DFT results

When a Ta atom (in C10H31N5Ta; bonded to 5 N, and to O of the surface) of reacted Ta(NMe2)5 (turned into C10H31N5Ta (with H from the slab, on O)) on surface-hydroxylated m-ZrO2(-111) (4.5 OH_br/nm²) (coverage 0.75 per nm²) is calculated with HSE06 ΔSCF on r2SCAN+rVV10 geometries (remark: not checked against measurements; other products may be lower; less sure for a transition metal in a compound), the core-level Ta 4f7/2 binding-energy shift (relative to Ta bonded to 5 N in gaseous Ta(NMe2)5) is 0.16 eV.
When the dissociation RhCl(CO)2* → RhCl(CO)* + CO* on the Si-terminated RhSi(011) surface (MnP structure, axis setting b < a < c) precovered with 12.6 Si atoms per nm² (1.58 nm² cell) is calculated with rev-vdW-DF2 (remark: this method missed its lab check on clean surfaces' barriers; the surface itself rearranges; an adsorbed state may be short-lived; it may split as it lands; the search may have missed a lower arrangement of the layer; only an estimate, as no saddle converged), the activation barrier from the adsorbed reactant is 1.10 eV.